Simulation summary

Formula, Space group, System, Theory, Remark, Result
IrAl₃, "P6₃/mmc, #194", "freestanding [21̄1̄0]-oriented nanowire, 0.95 nm in diameter,, wire stoichiometry Al₁₅Ir₅, 20 atoms in the 1D unit cell", PBEsol on rescaled r²SCAN geometries, not checked against measurements, excess energy with respect to bulk at 0 K 0.689 eV per atom; (E − E_bulk)/A at 0 K (A the nominal surface area) 1.72 J/m^2
Cu2Al3, P-3m1, "free-standing 0.78 nm thick (10-10) film, 7 atomic layers, both faces Al-terminated", PBEsol on rescaled r²SCAN geometries, not checked against measurements, formation energy per atom relative to the bulk compound at 0 K (chemical potential of excess atoms taken from aluminum metal) 0.332 eV per atom; E_excess/A_nominal at 0 K (surplus atoms vs. metallic Al) 1.43 J/m^2
tantalum nitride, "P6̄m2, #187", "free-standing (0001) slab, 3.03 nm thick,, 21-atomic-layer slab with two Ta-terminated surfaces", r²SCAN, "not checked against measurements; magnetic here, unlike the bulk, perhaps spuriously", formation energy per atom relative to the bulk compound at 0 K (chemical potential of excess atoms taken from tantalum metal) 0.148 eV per atom; E_excess/A_nominal at 0 K (surplus atoms vs. metallic Ta) 3.34 J/m^2